Computed values

With r2SCAN+rVV10, we obtain for one H2 molecule in amorphous phase of HfO2 (energetically preferred site in one glass model, centered 2.1 Å from the nearest atom of the unperturbed network, closest approach H–O at 1.97 Å, guest at rest) (remark: a learned potential made the glass; for the intact gas, which may also react with the glass) a Bader charge of the molecule of -0.01 e, a bond length in the molecule of 0.753 Å, a largest displacement of an atom of the glass of 0.23 Å and a strain energy of the glass of 0.15 eV.

With r2SCAN+rVV10, we obtain for one H2 molecule in hydrogenated amorphous silicon carbonitride (SiCN:H) with 39% H (modelled as Si36N22C28H54) (at one cell's lowest site, centred 2.32 Å from the nearest atom of the undisturbed glass, closest contact H to H 2.29 Å, at rest) (remark: the glass is a bond-switching model) a Bader charge of the molecule of -0.01 e, a bond length in the molecule of 0.747 Å, a largest displacement of an atom of the glass of 0.21 Å and a strain energy of the glass of 0.01 eV.

With r2SCAN+rVV10, we obtain for one CH4 molecule in a-C:H with 36 at.% H (modeled as C96H54) (at one cell's bottleneck, in a ring of 28 C atoms, centred 1.35 Å from the nearest atom of the undisturbed glass, closest contact H to H 1.75 Å, at the transition state) (remark: the glass is a bond-switching model) a Bader charge of the molecule of 0.01 e, a longest bond length in the molecule of 1.087 Å, a largest displacement of an atom of the glass of 1.02 Å and a strain energy of the glass of 1.19 eV.

With r2SCAN+rVV10, we obtain for one N2 molecule in amorphous SiBCN with 8 at.% H (Si28B24N54C8H10 model) (at one cell's bottleneck, in a ring of 5 Si, 2 B and 7 N atoms, centred 1.59 Å from the nearest atom of the undisturbed glass, closest contact N to H 1.93 Å, at the transition state) (remark: the glass is a bond-switching model; for the intact gas, which may also react with the glass) a Bader charge of the molecule of -0.07 e, a bond length in the molecule of 1.114 Å, a largest displacement of an atom of the glass of 0.62 Å and a strain energy of the glass of 0.42 eV.

With r2SCAN+rVV10, we obtain for one HF molecule in amorphous SiO2 with one OH group to six Si (modelled as Si36O75H6) (at one cell's bottleneck, in a ring of 9 Si and 9 O atoms, centred 2.17 Å from the nearest atom of the undisturbed glass, closest contact H to O 1.73 Å, at the transition state) (remark: the glass is a bond-switching model) a Bader charge of the molecule of -0.03 e, a bond length in the molecule of 0.945 Å, a largest displacement of an atom of the glass of 0.57 Å and a strain energy of the glass of 0.21 eV.

With r2SCAN+rVV10, we obtain for one HCl molecule in amorphous phase of SiO2 (transition-state structure in the ring of 9 Si and 9 O forming one cell's limiting constriction, whose centre lies 2.51 Å from the nearest atom of the undistorted network, shortest contact 1.70 Å from guest H to host O) (remark: a learned potential made the glass) a Bader charge of the molecule of -0.02 e, a bond length in the molecule of 1.292 Å, a largest displacement of an atom of the glass of 0.36 Å and a strain energy of the glass of 0.20 eV.

Calculations on one HF molecule in amorphous SiOCN with 11 at.% H (Si40O40N18C10H14 model) (single-cell bottleneck, center-to-nearest-atom distance 2.16 Å in the pristine glass, closest approach 2.16 Å between H and N, evaluated at the transition state) with r2SCAN+rVV10 (remark: the glass is a bond-switching model; for the intact gas, which may also react with the glass; the gas only turns or shifts at the saddle) yield a Bader charge of the molecule of -0.04 e, a bond length in the molecule of 0.941 Å, a largest displacement of an atom of the glass of 0.16 Å and a strain energy of the glass of 0.10 eV.

Calculations on one CO2 molecule in hydrogenated amorphous silicon (a-Si:H) containing 10% hydrogen (H12Si108 supercell) (at the barrier top, within the 16-membered silicon ring at a single cell's bottleneck, centred 1.52 Å from the nearest atom of the undeformed glass, tightest contact 1.97 Å from C to H) with r2SCAN+rVV10 (remark: a learned potential made the glass; for the intact gas, which may also react with the glass) yield a Bader charge of the molecule of -0.11 e, a longest bond length in the molecule of 1.172 Å, a largest displacement of an atom of the glass of 0.77 Å and a strain energy of the glass of 0.84 eV.